Simulation summary

Q: What does harmonic transition-state theory on r²SCAN+rVV10//rev-vdW-DF2 give for the reaction Ir(MeCp)(chd)* + O* → Ir(MeCp)* + cyclo[CH(O)CHCH2CH2CHCH]* on Ir(111) precovered with 5.0 O per nm² (1.61 nm² cell, chd: 1,3-cyclohexadiene) (remark: the same calculation in rev-vdW-DF2 missed its lab check on clean surfaces' barriers; the path may rise further; only an estimate, as no saddle converged; may be too fast, as any rise to the separated fragments isn't counted)?
A: The common logarithm of the rate constant of the forward reaction in s⁻¹ per site, at 200 °C and unit coverages is 0.8, the common logarithm of the rate constant of the forward reaction in s⁻¹ per site, at 300 °C and unit coverages is 3.0 and the common logarithm of the rate constant of the forward reaction in s⁻¹ per site, at 400 °C and unit coverages is 4.5.

Task: estimate the harmonic transition-state theory on RPBE//rev-vdW-DF2 result for the reaction CH3CH(CH3)OH* → CH3C(CH3)OH* + H* on Ru(0001) precovered with 1.9 chd per nm² (1.59 nm² cell, chd: 1,3-cyclohexadiene) (remark: may be too fast, as any rise to the separated fragments isn't counted; the reactant is unbound in this method, so this means little).
Answer: base-10 logarithm of the forward reaction rate constant in s⁻¹ at 200 °C 1.5, base-10 logarithm of the forward reaction rate constant in s⁻¹ at 300 °C 3.4 and base-10 logarithm of the forward reaction rate constant in s⁻¹ at 400 °C 4.8